{"compound": "In31IrSe32Te16", "space_group": "Cm", "method": "r²SCAN+rVV10", "shear modulus G [GPa]": 12, "E-modulus [GPa]": 29}
{"compound": "BaGa3Ir", "space_group": "Imma", "method": "r2SCAN", "V/N [Å³/atom]": 22.2}